Task: estimate the r2SCAN+rVV10, against HSE06's band edges result for P on Te's site in Mg2CdBe2Te5 (Cc).
Answer: P acceptor level above the valence band maximum 0.46 eV and deepest defect level measured from the nearest band edge 0.46 eV